Computed values

- Al2 Co1 Cu1(110) surface (P4/mmm, no. 123), slab thickness = 8.2 Å: PBE average nearest-neighbour interatomic distance 2.468 Å, film thickness (nucleus to nucleus) 6.277 Å, separation of the closest pair of atoms 2.387 Å
- Au2CuSn3 (P-3m1), (10-10) surface, 11.1 Å film: PBEsol average nearest-neighbour interatomic distance 2.671 Å, film thickness (nucleus to nucleus) 9.547 Å, separation of the closest pair of atoms 2.589 Å
- gamma-MoC (P-6m2), (11-20) surface, 8.7 Å film: PBEsol average nearest-neighbour interatomic distance 2.114 Å, film thickness (nucleus to nucleus) 7.050 Å, separation of the closest pair of atoms 2.017 Å
- zinc-blende AlAs(110) surface, slab thickness = 8.0 Å: r²SCAN average nearest-neighbour interatomic distance 2.432 Å, film thickness (nucleus to nucleus) 6.484 Å, separation of the closest pair of atoms 2.422 Å
- ordered Hf0.5Zr0.5O2(010) surface (Pc, no. 7), slab thickness = 5.0 Å: PBEsol average nearest-neighbour interatomic distance 1.999 Å, film thickness (nucleus to nucleus) 4.195 Å, separation of the closest pair of atoms 1.947 Å
- ordered Ga0.5Al0.5Bi(11-20) surface (P3m1, no. 156), slab thickness = 11.2 Å: PBEsol average nearest-neighbour interatomic distance 2.724 Å, film thickness (nucleus to nucleus) 9.459 Å, separation of the closest pair of atoms 2.698 Å
- Cu3 Ni2, (001)-oriented slab, slab thickness ca. 13 Å, Miller indices {110} in the underlying cubic lattice, Pt substitution at the outermost Ni positions: PBE average nearest-neighbour interatomic distance 2.509 Å, thickness d from the bottommost to the topmost atom 11.69 Å, nearest-neighbor distance between a substituted site and the rest of the film 2.586 Å
- umangite (Cu3Se2), (100) surface plane, slab thickness = 9.4 Å: PBEsol average nearest-neighbour interatomic distance 2.338 Å, film thickness (nucleus to nucleus) 9.131 Å, separation of the closest pair of atoms 2.296 Å
- Ru3Rh (Pmmn), (010) surface, 4.3 Å film: PBE average nearest-neighbour interatomic distance 2.544 Å, film thickness (nucleus to nucleus) 2.190 Å, separation of the closest pair of atoms 2.521 Å
- Cu2Sb, (001) film, about 12 Å thick, with Pb for the outermost Sb: PBE average nearest-neighbour interatomic distance 2.618 Å, thickness d from the bottommost to the topmost atom 10.57 Å, nearest-neighbor distance between a substituted site and the rest of the film 2.945 Å
- Co1 Ni2 Pd2(110) surface (I4mm, no. 107), slab thickness = 5.6 Å: PBEsol average nearest-neighbour interatomic distance 2.461 Å, film thickness (nucleus to nucleus) 3.879 Å, separation of the closest pair of atoms 2.318 Å
- Nb1 Se2 (P6_3/mmc, no. 194), isolated sheet, 2-layer stack: PBE+D3(BJ) average nearest-neighbour interatomic distance 2.597 Å, thickness d from the bottommost to the topmost atom 9.712 Å, average layer-to-layer distance 6.338 Å
- WSSe (Cm), sheet, 1 layer: PBE+D3(BJ) average nearest-neighbour interatomic distance 2.455 Å, thickness d from the bottommost to the topmost atom 3.264 Å, a-axis length 3.220 Å
- ScSbSe2Te (R3m), sheet, 1 layer: PBE+D3(BJ) average nearest-neighbour interatomic distance 2.765 Å, thickness d from the bottommost to the topmost atom 6.789 Å, a-axis length 4.022 Å
- N5 Ti4 V1(001) surface (Immm, no. 71), slab thickness = 14.8 Å: r²SCAN average nearest-neighbour interatomic distance 2.058 Å, film thickness (nucleus to nucleus) 13.30 Å, separation of the closest pair of atoms 1.960 Å
- Fe1 Ni2(001) surface (I4/mmm, no. 139), slab thickness = 21.2 Å: PBE average nearest-neighbour interatomic distance 2.489 Å, film thickness (nucleus to nucleus) 19.30 Å, separation of the closest pair of atoms 2.456 Å